Task: estimate the LDA result for a neutral magnesium-site vacancy (V_Mg) (site 7 of 7) in Mg14GaSn in Amm2, no. 38 (supercell size: 32 atoms).
Answer: density of states within about 0.4 eV of the Fermi level 0.344 states/eV per atom

Task: estimate the r2SCAN+D3(BJ) result for a lithium atom occupying a titanium lattice site (Li_Ti) in ordered Zr0.5Ti0.5Se2 in P2/m, no. 10 (substituted fraction x = 1/4).
Answer: density of states within about 0.4 eV of the Fermi level 0.417 states/eV per atom

Q: What does r²SCAN give for neutral interstitial hydrogen (H_i) in ThRuSi3 in I4mm, no. 107 (supercell size: 25 atoms)?
A: The density of states within about 0.4 eV of the Fermi level is 0.336 states/eV per atom.

Q: What does vdW-DF give for a zirconium atom occupying a titanium lattice site (Zr_Ti) in TiNb2C2 in C2/c, no. 15 (substituted fraction x = 1/6)?
A: The density of states within about 0.4 eV of the Fermi level is 0.521 states/eV per atom.

Task: estimate the HSE06 result for Hg substituting for Zn in LaPt4Zn in Cmmm (1 in 6).
Answer: density of states within about 0.4 eV of the Fermi level 0.333 states/eV per atom

Q: What does HSE06 give for CaYIr2Ga in C2, no. 5?
A: The density of states within about 0.4 eV of the Fermi level is 0.382 states/eV per atom.

Task: estimate the MS1 result for Nb2ZnAl3 in P6_3/mmc, no. 194.
Answer: density of states within about 0.4 eV of the Fermi level 0.366 states/eV per atom

Q: What does TASK give for ordered In0.5Al0.5As in Amm2, no. 38?
A: The density of states within about 0.4 eV of the Fermi level is 0.275 states/eV per atom.